At the r²SCAN level, HfZrCo2 in #123 shows a free-carrier plasma frequency of 4.67 eV, an rms band velocity at the Fermi level of 5.45 ×10⁵ m/s, a ρ0λ product of 12.8 ×10⁻¹⁶ Ω m², a minimum unscreened plasma frequency of 4.55 eV, a ħω_p (max) of 4.73 eV and a ρ0λ along the best axis of 12.4 ×10⁻¹⁶ Ω m².

At the r²SCAN level, BaLaRuIn2 in #123 shows a free-carrier plasma frequency of 3.58 eV, an rms band velocity at the Fermi level of 4.42 ×10⁵ m/s, a ρ0λ product of 18.9 ×10⁻¹⁶ Ω m², a minimum unscreened plasma frequency of 3.14 eV, a ħω_p (max) of 4.32 eV and a ρ0λ along the best axis of 14.5 ×10⁻¹⁶ Ω m².

According to r²SCAN, Zr3Cu4Si4 in #71 has a free-carrier plasma frequency of 3.45 eV, an rms band velocity at the Fermi level of 3.92 ×10⁵ m/s, a ρ0λ product of 18.3 ×10⁻¹⁶ Ω m², a minimum unscreened plasma frequency of 3.16 eV, a ħω_p (max) of 3.87 eV and a ρ0λ along the best axis of 14.1 ×10⁻¹⁶ Ω m².

According to r²SCAN, CaPdAuSi2 in I-4m2 has a free-carrier plasma frequency of 5.36 eV, an rms band velocity at the Fermi level of 7.05 ×10⁵ m/s, a ρ0λ product of 12.8 ×10⁻¹⁶ Ω m², a minimum unscreened plasma frequency of 5.19 eV, a ħω_p (max) of 5.67 eV and a ρ0λ along the best axis of 11.4 ×10⁻¹⁶ Ω m².

At the r²SCAN level, Hf4AuZn in #123 shows a free-carrier plasma frequency of 3.34 eV, an rms band velocity at the Fermi level of 3.84 ×10⁵ m/s, a ρ0λ product of 18.7 ×10⁻¹⁶ Ω m², a minimum unscreened plasma frequency of 2.64 eV, a ħω_p (max) of 3.64 eV and a ρ0λ along the best axis of 16.2 ×10⁻¹⁶ Ω m².

At the r²SCAN+rVV10 level, RaCuS3 in P21 shows a free-carrier plasma frequency of 1.58 eV, an rms band velocity at the Fermi level of 2.00 ×10⁵ m/s, a ρ0λ product of 41.5 ×10⁻¹⁶ Ω m², a minimum unscreened plasma frequency of 1.06 eV, a ħω_p (max) of 1.92 eV and a ρ0λ along the best axis of 30.3 ×10⁻¹⁶ Ω m².

According to r²SCAN, BaNi2SnSb in #129 has a free-carrier plasma frequency of 4.01 eV, an rms band velocity at the Fermi level of 4.66 ×10⁵ m/s, a ρ0λ product of 15.1 ×10⁻¹⁶ Ω m², a minimum unscreened plasma frequency of 2.96 eV, a ħω_p (max) of 4.45 eV and a ρ0λ along the best axis of 12.4 ×10⁻¹⁶ Ω m².

According to r²SCAN, SrNi12B6 in #166 has a free-carrier plasma frequency of 3.18 eV, an rms band velocity at the Fermi level of 2.90 ×10⁵ m/s, a ρ0λ product of 14.5 ×10⁻¹⁶ Ω m², a minimum unscreened plasma frequency of 3.18 eV, a ħω_p (max) of 3.20 eV and a ρ0λ along the best axis of 14.3 ×10⁻¹⁶ Ω m².

According to r²SCAN+U, NiAlIrO6 in P-31c has a free-carrier plasma frequency of 1.66 eV, an rms band velocity at the Fermi level of 1.86 ×10⁵ m/s, a ρ0λ product of 34.7 ×10⁻¹⁶ Ω m², a minimum unscreened plasma frequency of 1.52 eV, a ħω_p (max) of 1.91 eV and a ρ0λ along the best axis of 27.2 ×10⁻¹⁶ Ω m².

At the r²SCAN level, Sr2Zn3InSn4 in P-4m2 shows a free-carrier plasma frequency of 4.40 eV, an rms band velocity at the Fermi level of 10.1 ×10⁵ m/s, a ρ0λ product of 29.1 ×10⁻¹⁶ Ω m², a minimum unscreened plasma frequency of 1.06 eV, a ħω_p (max) of 5.33 eV and a ρ0λ along the best axis of 20.2 ×10⁻¹⁶ Ω m².

According to r²SCAN, Ca2AgAu in #26 has a free-carrier plasma frequency of 4.16 eV, an rms band velocity at the Fermi level of 5.91 ×10⁵ m/s, a ρ0λ product of 17.9 ×10⁻¹⁶ Ω m², a minimum unscreened plasma frequency of 3.50 eV, a ħω_p (max) of 4.57 eV and a ρ0λ along the best axis of 14.8 ×10⁻¹⁶ Ω m².

According to r²SCAN, ScWCr in #74 has a free-carrier plasma frequency of 3.00 eV, an rms band velocity at the Fermi level of 2.48 ×10⁵ m/s, a ρ0λ product of 14.8 ×10⁻¹⁶ Ω m², a minimum unscreened plasma frequency of 1.71 eV, a ħω_p (max) of 4.14 eV and a ρ0λ along the best axis of 8.65 ×10⁻¹⁶ Ω m².

At the r²SCAN+rVV10 level, Y2Bi2O in C2/m shows a free-carrier plasma frequency of 2.46 eV, an rms band velocity at the Fermi level of 5.37 ×10⁵ m/s, a ρ0λ product of 46.6 ×10⁻¹⁶ Ω m², a minimum unscreened plasma frequency of 1.17 eV, a ħω_p (max) of 3.08 eV and a ρ0λ along the best axis of 32.7 ×10⁻¹⁶ Ω m².

According to r²SCAN+rVV10, Sr6IrZn in C2/m has a free-carrier plasma frequency of 2.45 eV, an rms band velocity at the Fermi level of 3.85 ×10⁵ m/s, a ρ0λ product of 33.5 ×10⁻¹⁶ Ω m², a minimum unscreened plasma frequency of 2.39 eV, a ħω_p (max) of 2.55 eV and a ρ0λ along the best axis of 30.5 ×10⁻¹⁶ Ω m².

According to r²SCAN, Zn2Ga3Sn in #63 has a free-carrier plasma frequency of 7.54 eV, an rms band velocity at the Fermi level of 11.1 ×10⁵ m/s, a ρ0λ product of 10.1 ×10⁻¹⁶ Ω m², a minimum unscreened plasma frequency of 7.25 eV, a ħω_p (max) of 7.99 eV and a ρ0λ along the best axis of 9.14 ×10⁻¹⁶ Ω m².

According to r²SCAN, Ba2MgGa4Ge3 in #115 has a free-carrier plasma frequency of 4.20 eV, an rms band velocity at the Fermi level of 6.91 ×10⁵ m/s, a ρ0λ product of 20.9 ×10⁻¹⁶ Ω m², a minimum unscreened plasma frequency of 1.38 eV, a ħω_p (max) of 5.05 eV and a ρ0λ along the best axis of 14.7 ×10⁻¹⁶ Ω m².

At the r²SCAN level, Ba6In5 in #71 shows a free-carrier plasma frequency of 1.58 eV, an rms band velocity at the Fermi level of 3.23 ×10⁵ m/s, a ρ0λ product of 72.3 ×10⁻¹⁶ Ω m², a minimum unscreened plasma frequency of 1.29 eV, a ħω_p (max) of 1.85 eV and a ρ0λ along the best axis of 54.9 ×10⁻¹⁶ Ω m².

At the r²SCAN level, Ba2SnSbO6 in Fm-3m shows a free-carrier plasma frequency of 3.66 eV, an rms band velocity at the Fermi level of 9.46 ×10⁵ m/s and a ρ0λ product of 35.7 ×10⁻¹⁶ Ω m².

At the r²SCAN level, LiSnRuO4 in #74 shows a free-carrier plasma frequency of 2.42 eV, an rms band velocity at the Fermi level of 3.13 ×10⁵ m/s, a ρ0λ product of 33.0 ×10⁻¹⁶ Ω m², a minimum unscreened plasma frequency of 0.54 eV, a ħω_p (max) of 4.10 eV and a ρ0λ along the best axis of 12.0 ×10⁻¹⁶ Ω m².

According to r²SCAN, Sc3Pd4Ag in R-3m has a free-carrier plasma frequency of 5.08 eV, an rms band velocity at the Fermi level of 5.23 ×10⁵ m/s, a ρ0λ product of 11.0 ×10⁻¹⁶ Ω m², a minimum unscreened plasma frequency of 5.03 eV, a ħω_p (max) of 5.19 eV and a ρ0λ along the best axis of 10.9 ×10⁻¹⁶ Ω m².

According to r²SCAN, Ba2Pt6GaSn in C2/m has a free-carrier plasma frequency of 2.84 eV, an rms band velocity at the Fermi level of 4.58 ×10⁵ m/s, a ρ0λ product of 31.6 ×10⁻¹⁶ Ω m², a minimum unscreened plasma frequency of 1.96 eV, a ħω_p (max) of 3.45 eV and a ρ0λ along the best axis of 23.9 ×10⁻¹⁶ Ω m².

At the r²SCAN level, ScPd4Cu in #12 shows a free-carrier plasma frequency of 4.33 eV, an rms band velocity at the Fermi level of 5.73 ×10⁵ m/s, a ρ0λ product of 16.4 ×10⁻¹⁶ Ω m², a minimum unscreened plasma frequency of 3.45 eV, a ħω_p (max) of 5.06 eV and a ρ0λ along the best axis of 12.5 ×10⁻¹⁶ Ω m².

At the r²SCAN level, Gd3CuAl3Ge2 in P-62m shows a free-carrier plasma frequency of 2.62 eV, an rms band velocity at the Fermi level of 3.71 ×10⁵ m/s, a ρ0λ product of 27.9 ×10⁻¹⁶ Ω m², a minimum unscreened plasma frequency of 2.44 eV, a ħω_p (max) of 2.70 eV and a ρ0λ along the best axis of 26.4 ×10⁻¹⁶ Ω m².

According to r²SCAN, BaPd3In in #74 has a free-carrier plasma frequency of 3.29 eV, an rms band velocity at the Fermi level of 5.81 ×10⁵ m/s, a ρ0λ product of 27.6 ×10⁻¹⁶ Ω m², a minimum unscreened plasma frequency of 2.94 eV, a ħω_p (max) of 3.55 eV and a ρ0λ along the best axis of 23.4 ×10⁻¹⁶ Ω m².